DFT results

crystal	system	theory	remark	result
a-Si$_2$N$_2$O terminated by NH$_2$ (1.7 nm⁻²), OH (3.4 nm⁻²) and NH (3.4 nm⁻²)	surface Si atom (bonded to O and 3 N, and to O of the adsorbate; 1.9 Å below the adsorbate-free surface's top heavy atom) beside intact adsorbed hexafluoroacetylacetone (enol), coverage 0.85 per nm²	PBEsol ΔSCF on r2SCAN+rVV10 geometries	its lab check passed, but had no case like this; one small patch, and a learned potential made the glass; the surface is metastable, as it has a lower form; at best metastable, as a reacted form is lower	Si 2p3/2 BE (vs. E$_{vac}$ of the adsorbate-free surface, one-point calibration to experiment) 107.54 eV; Si 2p3/2 core-level shift with respect to the substrate line 1.08 eV
amorphous Al$_2$O$_3$ with 7.2 OH groups/nm²	Si atom (in SiH3; bonded to 3 H, and to O of the surface) of the adsorbed product of the step O-H* + SiH3(NiPr2) → O-SiH3* + HNiPr2, coverage 0.90 per nm²	PBEsol ΔSCF on r2SCAN+rVV10 geometries	its lab check passed, but had no case like this; one small patch, and a learned potential made the glass; the surface is metastable, as it has a lower form; the product may have lower forms	Si 2p3/2 BE (vs. E$_{vac}$ of the adsorbate-free surface, one-point calibration to experiment) 105.96 eV
(100)-oriented Si$_{0.5}$Ge$_{0.5}$ in the 2×1 dimer reconstruction with one chemisorbed Cl at every dimer atom	Si atom (in H2ISi; bonded to 2 H and I, and to Cl of the surface) of reacted SiH2I2 (split into ClH2ISi (with Cl from the slab, with no bond to the surface) and I (on Ge)), coverage 0.82 per nm²	r2SCAN ΔSCF on r2SCAN+rVV10 geometries	its lab check passed, but had no case like this; one random arrangement of the alloy; other products may be lower	Si 2p3/2 BE (vs. E$_{vac}$ of the adsorbate-free surface, one-point calibration to experiment) 107.29 eV; Si 2p3/2 core-level shift with respect to the substrate line 1.98 eV; Si 2p3/2 core-level shift excluding final-state screening, relative to the same line of the substrate 0.09 eV; final-state contribution to the Si 2p3/2 core-level shift relative to the substrate peak 1.89 eV
Ir(111), with a quarter layer of O in fcc hollows (2×2)	Si atom (bonded to 3 H and N) of intact adsorbed SiH3(NMe2), coverage 0.98 per nm²	PBEsol ΔSCF on r2SCAN+rVV10 geometries	its lab check passed, but had no case like this; at best metastable, as a reacted form is lower	E$_B$(Si 2p3/2) (E$_F$ = 0, calibrated to one experimental line) 100.56 eV
HfO$_2$(-111) (monoclinic, hydroxylated, 2.3 terminal OH + 2.3 bridging OH + 2.3 H$_2$O per nm²)	Si atom (in C4H13N2Si; bonded to H and 2 N, and to O of the surface) of the adsorbed product of the step O-H* + SiH(NMe2)3 → O-SiH(NMe2)2* + HNMe2, coverage 0.76 per nm²	HSE06 ΔSCF on r2SCAN+rVV10 geometries	its lab check passed, but had no case like this; the product may have lower forms	Si 2p3/2 BE (vs. E$_{vac}$ of the adsorbate-free surface, one-point calibration to experiment) 106.03 eV
clean hexagonal La$_2$O$_3$(0001)	Si atom (in Cl2HSi; bonded to H and 2 Cl, and to O of the surface) of reacted SiHCl3 (split into Cl2HSi (on La and O) and Cl (on La)), coverage 0.83 per nm²	PBEsol ΔSCF on r2SCAN+rVV10 geometries	its lab check passed, but had no case like this; other products may be lower; a little less sure, as it converged slowly	Si 2p3/2 BE (vs. E$_{vac}$ of the adsorbate-free surface, one-point calibration to experiment) 107.10 eV
bare Si(111), with adatoms and rest atoms (2×2)	surface Si atom (bonded to 3 Si, and to C of the adsorbate; 1.3 Å below the adsorbate-free surface's top heavy atom) beside reacted CO (inserted into a surface Si-Si bond), coverage 0.65 per nm²	HSE06 ΔSCF on r2SCAN+rVV10 geometries	the real surface's full reconstruction is left out; other products may be lower	Si 2p3/2 BE (vs. E$_{vac}$ of the adsorbate-free surface, one-point calibration to experiment) 104.25 eV; Si 2p3/2 core-level shift with respect to the substrate line 0.15 eV
amorphous SiO$_2$ with 4.1 OH groups/nm²	Si atom (in C3H9OSi; bonded to H, O and C, and to O of the surface) of the adsorbed product of the step O-H* + SiHMe(OEt)2 → O-SiHMe(OEt)* + EtOH, coverage 0.69 per nm²	r2SCAN ΔSCF on r2SCAN+rVV10 geometries	its lab check passed, but had no case like this; one small patch, and a learned potential made the glass; the surface is metastable, as it has a lower form; the product may have lower forms	Si 2p3/2 BE (vs. E$_{vac}$ of the adsorbate-free surface, one-point calibration to experiment) 107.51 eV; Si 2p3/2 core-level shift with respect to the substrate line -1.35 eV; Si 2p3/2 core-level shift excluding final-state screening, relative to the same line of the substrate -1.40 eV; final-state contribution to the Si 2p3/2 core-level shift relative to the substrate peak 0.05 eV
bare cubic TaN(100), distorted	Si atom (bonded to H and 3 N, and to N of the surface) of intact adsorbed SiH(NMe2)3, coverage 0.65 per nm²	r2SCAN ΔSCF on r2SCAN+rVV10 geometries	its lab check passed, but had no case like this; the thin slab distorts; the surface is metastable, as it has a lower form; the slab is probably too thin, so it may be 0.4 eV off	E$_B$(Si 2p3/2) (E$_F$ = 0, calibrated to one experimental line) 101.95 eV
bare 4H-SiC(11-20)	surface Si atom (bonded to 3 C, and to Cl of the adsorbate; 0.2 Å below the adsorbate-free surface's top heavy atom; one of 2 alike) beside reacted SiCl4 (split into Cl3Si (on C and Si) and Cl (on Si)), coverage 0.93 per nm²	PBEsol ΔSCF on r2SCAN+rVV10 geometries	its lab check passed, but had no case like this; other products may be lower	Si 2p3/2 BE (vs. E$_{vac}$ of the adsorbate-free surface, one-point calibration to experiment) 105.83 eV; Si 2p3/2 core-level shift with respect to the substrate line 0.27 eV
(OH + H)/Ge(100)-(2×1) (one pair per dimer, all OH on one side of the row)	Si atom (in Cl3Si; bonded to 3 Cl, and to O of the surface) of the adsorbed product of the step O-H* + SiCl4 → O-SiCl3* + HCl, coverage 0.78 per nm²	PBEsol ΔSCF on r2SCAN+rVV10 geometries	its lab check passed, but had no case like this; the product may have lower forms	Si 2p3/2 BE (vs. E$_{vac}$ of the adsorbate-free surface, one-point calibration to experiment) 107.87 eV
bare C54-TiSi2(001)	Si atom (bonded to 2 H, and to 2 Si and Ti of the surface) of intact adsorbed SiH2, coverage 0.64 per nm²	r2SCAN ΔSCF on r2SCAN+rVV10 geometries	its lab check passed, but had no case like this; the thin slab distorts; the surface is metastable, as it has a lower form	E$_B$(Si 2p3/2) (E$_F$ = 0, calibrated to one experimental line) 99.71 eV; Si 2p3/2 core-level shift with respect to the substrate line 0.73 eV; Si 2p3/2 core-level shift excluding final-state screening, relative to the same line of the substrate 0.46 eV; final-state contribution to the Si 2p3/2 core-level shift relative to the substrate peak 0.27 eV
bare GaAs(110)	Si atom (in Cl5Si2; bonded to 3 Cl and Si) of reacted Si2Cl6 (split into Cl5Si2 (on As) and Cl (on Ga)), coverage 0.74 per nm²	PBEsol ΔSCF on r2SCAN+rVV10 geometries	its lab check passed, but had no case like this; other products may be lower	Si 2p3/2 BE (vs. E$_{vac}$ of the adsorbate-free surface, one-point calibration to experiment) 107.67 eV
(110) surface of molybdenum with a 2×1 superstructure of oxygen in threefold hollows at half-monolayer coverage	Si atom (bonded to 4 O) of intact adsorbed Si(OEt)4, coverage 0.89 per nm²	PBEsol ΔSCF on r2SCAN+rVV10 geometries	its lab check passed, but had no case like this; at best metastable, as a reacted form is lower	E$_B$(Si 2p3/2) (E$_F$ = 0, calibrated to one experimental line) 102.76 eV
clean TiN(100) slab	Si atom (in C4H12NSi; bonded to 2 H and N, and to N of the surface) of the adsorbed product of the step SiH2(NHtBu)2 → SiH2(NHtBu)* + NHtBu*, coverage 0.86 per nm²	r2SCAN ΔSCF on r2SCAN+rVV10 geometries	its lab check passed, but had no case like this; the program warned about the relaxation's electronic state; the product may have lower forms; the hole is probably overscreened in this small cell	E$_B$(Si 2p3/2) (E$_F$ = 0, calibrated to one experimental line) 102.11 eV
adsorbate-free CoSi$_2$(111) cut to expose an intact Si-Co-Si sandwich layer	surface Si atom (bonded to 3 Co and 2 Si, and to I and Hf of the adsorbate; level with the adsorbate-free surface's top heavy atom; one of 2 alike) beside intact adsorbed HfI4, coverage 0.91 per nm²	r2SCAN ΔSCF on r2SCAN+rVV10 geometries	its lab check passed, but had no case like this; at best metastable, as a reacted form is lower	E$_B$(Si 2p3/2) (E$_F$ = 0, calibrated to one experimental line) 99.06 eV; Si 2p3/2 core-level shift with respect to the substrate line -0.32 eV; Si 2p3/2 core-level shift excluding final-state screening, relative to the same line of the substrate -0.16 eV; final-state contribution to the Si 2p3/2 core-level shift relative to the substrate peak -0.16 eV